Calculations on gaseous Ru(dmae)2 (name: bis(2-dimethylaminoethoxo)ruthenium) with binary-encounter-Bethe (BEB) theory on Hartree-Fock orbitals with an ωB97M-V threshold (remark: not checked against measurements; Hartree-Fock's electronic state may differ from DFT's; a ground state's spin is unsure) yield a maximum total EI cross section of 34.3 Å² and an electron energy at the peak of the ionisation cross section of 80 eV.

Calculations on interstitial H in amorphous Ga-Zn oxide (Ga:Zn = 2:1) (168-atom sample no. 1, Fermi level at the conduction band minimum, against ½H2) with DD-PBE0 (remark: a learned potential made the glass; not checked against measurements) yield an E$_{f}$ at the most stable site (q = +1) of 0.22 eV and a lowest formation energy over sites at charge -1, considering only hydride configurations at -1 of -0.59 eV.

Calculations on the reaction O-H* + MoOCl4 → O-MoOCl3* + HCl at a full inhibitor layer of acetic acid (bound by AcOH + OH* → C2H3O2* + H2O; 3.4 per nm²) on a-SiO$_{2}$ with a surface OH coverage of 4.1 per nm² (1.45 nm² supercell, gas pressure 10 Pa) with transition-state theory on HSE06-D3(BJ)//r2SCAN+rVV10 (remark: not checked against measurements; an unconfirmed saddle; one patch of a glass that a learned potential made; the separated products may be too high; the slab has a lower form; with estimated vibrations) yield a lg(r$_{net}$ / s⁻¹) per site, competing pathways excluded, T = 250 °C of -16.4, a lg(r$_{net}$ / s⁻¹) per site, competing pathways excluded, T = 400 °C of -13.0 and a lg(r$_{net}$ / s⁻¹) per site, competing pathways excluded, T = 550 °C of -10.8.

With HSE06, we obtain for interstitial H in hexagonal La2O3 (P-3m1) (charge 0, spin 1/2, about D3d symmetry, nucleus: H with 6 O at 2.47 Å and 6 La at 2.74 to 2.75 Å, part of the defect and with the most spin) (remark: this charge is never the stable one) a ¹H principal hyperfine coupling constant (smallest in magnitude) of 1155 MHz, a middle principal ¹H HFC value by magnitude of 1155 MHz and a ¹H principal hyperfine coupling constant (largest in magnitude) of 1162 MHz.

Calculations on the gas-phase ion-pair formation e⁻ + Nb(OH) → Nb⁺ + OH⁻ + e⁻ with r2SCAN-D4//ωB97X-D3(BJ) (remark: not checked against measurements; an atom's spin-orbit lowering may be too small) yield a 0 K thermochemical limit for the reaction of 10.10 eV.

Calculations on the gas-phase dissociation Ta(NtBu) → Ta + NtBu with CCSD(T)//ωB97X-D3(BJ) (remark: not checked against measurements; an atom's spin-orbit lowering may be too small) yield a D_0 of 5.91 eV.

Calculations on the gas-phase reaction SiH3(NMe2) → SiH2(NMe2) + H with PBE0-D3(BJ) yield a Si-H internuclear distance to the outgoing ligand in the undissociated reactant of 1.497 Å, a total Wiberg-Mayer bond order to the leaving ligand of 0.89, a relaxed force constant of the breaking bond of 265 N/m, an atoms-in-molecules (AIM) charge on the leaving ligand in the reactant of -0.69 e and a non-ZPE-corrected dissociation energy to fragments in their unrelaxed geometries of 370 kJ mol⁻¹.

With a collision-limit estimate on CCSD(T)//PBE0-D3(BJ), we obtain for the gas-phase reaction Li(NMe2) → Li + NMe2 (remark: not checked against measurements) an upper bound on log10(k∞/s⁻¹) at 200 °C of -10.2, an upper bound on log10(k∞/s⁻¹) at 300 °C of -5.5 and an upper bound on log10(k∞/s⁻¹) at 400 °C of -2.2.

With HSE06, we obtain for a silver dopant on a gallium site in wurtzite gallium nitride (spin state with total moment 3 μB for defect charge +1 and 2 μB for defect charge 0) (remark: such values missed their lab check) a relaxation energy in charge state +1, from the equilibrium geometry of charge state 0 of 0.35 eV, a S$_{HR}$ in charge state +1, from the geometry of charge state 0 of 8.2, a 1D effective phonon energy ħΩ, charge +1, +1/0 CCD of 32 meV, a relaxation energy in charge state 0, from the equilibrium geometry of charge state +1 of 0.38 eV, a S$_{HR}$ in charge state 0, from the geometry of charge state +1 of 8.3 and a 1D effective phonon energy ħΩ, charge 0, +1/0 CCD of 34 meV.

Calculations on an Al adatom on Mo(110) (unreacted adsorbed state) with PBEsol (remark: the same calculation in r2SCAN+rVV10 missed its lab check) yield a single-atom adsorption strength relative to the gas-phase atom (higher = more strongly bound) of 4.22 eV.

Calculations on the Σ57 (227)[1-10] symmetric tilt grain boundary in CsCl-type NiAl with r2SCAN (remark: not checked against measurements) yield a work of separation, W$_{sep}$ of 3.55 J/m2.

Calculations on the reaction CHI$_{2}$(g) + e⁻ → CHI⁺(g) + I(g) + 2e⁻ with r2SCAN-D4//ωB97X-D3(BJ) (remark: not checked against measurements) yield a 0 K thermochemical limit for the reaction of 11.14 eV.

Calculations on gold diffusing by the vacancy mechanism in tetragonal titanium trialuminide (TiAl$_{3}$) (#139) (substituting for Al, as a complex with a vacant Al site) with PBEsol on r2SCAN geometries (remark: not checked against measurements; the host rearranges differently round the pair and the lone vacancy) yield a solute–vacancy binding enthalpy at 0 K (positive when the pair is bound) of 0.40 eV.

With r2SCAN, we obtain for an O atom (bonded to 4 Zn; 3.40 Å from the defect) at an O vacancy (charge +2; the missing O was bonded to 1 In, 1 Ga and 2 Zn; nearest metals Zn at 1.7 Å, Zn at 2.1 Å, Ga at 2.3 Å, In at 2.7 Å and Zn at 3.1 Å) in amorphous 1:1:4 indium-gallium-zinc oxide (remark: such values missed their lab check; a learned potential made the glass) a ¹⁷O quadrupolar coupling constant C_Q of -2.48 MHz and a η (EFG) of 0.77.

Calculations on the gas-phase dissociative electron attachment e⁻ + InMe(NEtMe) → InMe + NEtMe⁻ with CCSD(T)//ωB97X-D3(BJ) (remark: not checked against measurements) yield a 0 K thermochemical limit for the reaction of 0.46 eV.

With TASK on r2SCAN geometries, we obtain for Si (Fd-3m) with Bi on 1.85% of the Si sites (9.2×10²⁰ cm⁻³) (periodic array of neutral dopants, at the undoped r2SCAN lattice, no spin-orbit coupling) (remark: not checked against measurements) a number of free electrons per dopant atom of 1.